Computed values

At the ωB97M-V//ωB97X-D3(BJ) level, the gas-phase dissociation Ni(CO)(PMe3)⁺ → Ni(CO) + PMe3⁺ (remark: not checked against measurements; the double hybrid and the other functionals disagree) shows an E<sub>diss</sub> at 0 K of 3.72 eV.